Simulation summary

Q: What does r2SCAN give for Hf2InC (R-3m)?
A: The Fermi-level DOS including spin-orbit effects is 0.23 per eV per atom.